Computed values

r2SCAN+SOC gives a neutral missing S atom (V<sub>S</sub>) (9-fold site) in Bi<sub>2</sub>OS<sub>2</sub> (Cmc2<sub>1</sub>) (pure-element reservoirs, 30-atom supercell) (remark: doubtful: it includes the strain energy of another functional's geometry) a formation energy E<sub>f</sub> of 1.84 eV.
HSE06 gives the neutral P self-interstitial (P<sub>i</sub>) in ordered In<sub>0.75</sub>Ga<sub>0.25</sub>P (Pmm2) (pure-element reservoirs, 32-atom supercell) (remark: doubtful: it includes the strain energy of another functional's geometry) a formation energy E<sub>f</sub> of 3.12 eV.
r2SCAN predicts that a neutral Al-on-Cu antisite (Al<sub>Cu</sub>) (6-fold site) in intermetallic LuCuAl (P31m) (pure-element reservoirs, 27-atom supercell) (remark: doubtful) has a formation energy E<sub>f</sub> of 0.52 eV.
PBEsol gives a neutral missing B atom (V<sub>B</sub>) in calcium iridium boride (Ca<sub>2</sub>IrB) (R3m) (pure-element reservoirs, 28-atom supercell) a formation energy E<sub>f</sub> of 1.12 eV.
r2SCAN+rVV10 predicts that a neutral O interstitial in Co2HfCSi (Cmcm) (30-atom cell, from the pure elements) has a formation energy E<sub>f</sub> of 0.48 eV.
TM gives a neutral Zr-on-Hf antisite (Zr<sub>Hf</sub>) in ordered Hf<sub>0.75</sub>Zr<sub>0.25</sub>C (Pm-3m) (pure-element reservoirs, 64-atom supercell) (remark: doubtful: it includes the strain energy of another functional's geometry) a formation energy E<sub>f</sub> of 0.18 eV.
vdW-DF3-opt2 gives a neutral missing Cd atom (V<sub>Cd</sub>) (site 5 of 6) in ordered CdS<sub>0.875</sub>Se<sub>0.125</sub> (Pmm2) (pure-element reservoirs, 32-atom supercell) (remark: doubtful: it includes the strain energy of another functional's geometry) a formation energy E<sub>f</sub> of 3.49 eV.
PBEsol predicts that a neutral missing Si atom (V<sub>Si</sub>) (site 7 of 8) in CSi<sub>8</sub>Sn (P1) (pure-element reservoirs, 30-atom supercell) has a formation energy E<sub>f</sub> of 2.88 eV.
PBEsol predicts that a neutral missing Ni atom (V<sub>Ni</sub>) (site 1 of 2) in intermetallic FeRhNi<sub>6</sub> (P-6m2) (pure-element reservoirs, 24-atom supercell) has a formation energy E<sub>f</sub> of 1.63 eV.
BLYP gives a neutral missing Y atom (V<sub>Y</sub>) in yttrium scandium aluminum nitride (YSc<sub>3</sub>Al<sub>2</sub>N<sub>6</sub>) (P-3m1) (pure-element reservoirs, 48-atom supercell) (remark: doubtful: it includes the strain energy of another functional's geometry) a formation energy E<sub>f</sub> of 6.06 eV.
LDA predicts that the neutral B vacancy in hexagonal UFe3B2 (P6/mmm) (pure-element reservoirs, 36-atom supercell) (remark: doubtful: it includes the strain energy of another functional's geometry) has a formation energy E<sub>f</sub> of 2.49 eV.
LDA gives the neutral O self-interstitial (O<sub>i</sub>) in magnesium tin oxide (MgSn<sub>2</sub>O<sub>3</sub>) (Pmmn) (pure-element reservoirs, 24-atom supercell) (remark: doubtful: it includes the strain energy of another functional's geometry) a formation energy E<sub>f</sub> of -2.76 eV.
SevenNet-0+D3(BJ) (machine-learned potential) predicts that a neutral missing Se atom (V<sub>Se</sub>) (site 10 of 10) in hafnium zirconium titanium selenide (Hf<sub>2</sub>Zr<sub>2</sub>TiSe<sub>10</sub>) (P3m1) (pure-element reservoirs, 45-atom supercell) has a formation energy E<sub>f</sub> of 3.18 eV.
optB88-vdW predicts that a neutral missing Hf atom (V<sub>Hf</sub>) (site 3 of 4) in Hf<sub>4</sub>Se<sub>9</sub>SnTe (Cm) (pure-element reservoirs, 30-atom supercell) (remark: doubtful: it includes the strain energy of another functional's geometry) has a formation energy E<sub>f</sub> of 5.74 eV.
PET-OMat-S+D3(BJ) (machine-learned potential) gives a neutral missing Sc atom (V<sub>Sc</sub>) in AsO<sub>3</sub>Sc (R3m) (pure-element reservoirs, 35-atom supercell) a formation energy E<sub>f</sub> of 9.30 eV.
HSE06 gives a neutral missing S atom (V<sub>S</sub>) (site 3 of 4) in Cd<sub>5</sub>S<sub>4</sub>Te<sub>2</sub>Zn (P3m1) (pure-element reservoirs, 36-atom supercell) a formation energy E<sub>f</sub> of 3.47 eV.